Calculated properties

At the N12 level, Nb6CN5 [Amm2] shows a D(E) averaged from about 0.4 eV below to about 0.4 eV above E_F of 0.127 states/eV per atom.
At the mTASK level, CaYPt2Cd [C2] shows a D(E) averaged from about 0.4 eV below to about 0.4 eV above E_F of 0.392 states/eV per atom.
According to PBEsol+SOC, FeNi3 [P4/mmm] (with the lattice vectors of FePt3) has a D(E) averaged from about 0.4 eV below to about 0.4 eV above E_F of 1.699 states/eV per atom, a largest local spin magnetic moment μ_spin of 3.282 μB and a largest single-atom μ_orb (magnitude) of 0.087 μB. In experiments on unstrained FeNi3 (Cu3Au type (L1_2), Pm-3m), the ordered moment is 2.97 μB (for Fe, 298 K, neutron diffraction and magnetization).
At the rev-vdW-DF2 level, NbS [Cmcm] shows a D(E) averaged from about 0.4 eV below to about 0.4 eV above E_F of 0.631 states/eV per atom.